Simulation summary

formula; symmetry; system; method; remark; surface energy per unit area [J/m^2]
Hf2ZrTiN4(11-20) surface; P3m1; 6.2 Å film; r2SCAN meta-GGA; -; 2.5
Zn6Se5Te; P31m; (10-10) surface, 12.1 Å film; DFT (PBEsol); -; 0.4
Zr5TiC6; C2/m; (100) surface, 13.8 Å film; vdW-DF-C09; doubtful: it includes the strain energy of another functional's geometry; 2.0
Ca2In2Bi3(100) surface; C2/m; 8.1 Å film; DFT (PBEsol); -; 0.5
Sc3PTe(010) surface; P21/m; 7.8 Å film; HSE06 hybrid DFT; doubtful: it includes the strain energy of another functional's geometry; 1.3
CsKAgSb(110) surface; Ama2; 7.7 Å film; r2SCAN meta-GGA; -; 0.4
RhNi2Zn3(101) surface; P4/mmm; 5.5 Å film; AM05; doubtful: it includes the strain energy of another functional's geometry; 2.5
Co2Pd2Ni3(100) surface; Imm2; 6.4 Å film; DFT-LDA; doubtful: it includes the strain energy of another functional's geometry; 2.8
Ti10Sn7(10-10) surface; P-31m; 14.1 Å film; HISS; doubtful: it includes the strain energy of another functional's geometry; 1.7
FeIr2Rh(100) surface; I-4m2; 7.5 Å film; PET-OMat-S (machine-learned potential); -; 2.7
ZnWO4(001) surface; P21/c; 10.3 Å film; DFT-LDA; doubtful: it includes the strain energy of another functional's geometry; 1.1
MgSc2Ir(110) surface; P4/mmm; 8.8 Å film; HSE03; doubtful: it includes the strain energy of another functional's geometry; 1.2
La3GeS2(11-20) surface; P-3m1; 4.2 Å film; DFT (PBEsol); -; 1.0
Zr2TiAu(110) surface; P4/mmm; 4.4 Å film; PET-OMAD-S (machine-learned potential); -; 1.4
TiMo3Ga2C2; P3m1; (11-20) surface, 7.6 Å film; PET-MAD-S 1.6 (machine-learned potential); -; 2.5
Ag3In; Pmmn; (100) surface, 4.7 Å film; DFT-LDA; doubtful: it includes the strain energy of another functional's geometry; 1.0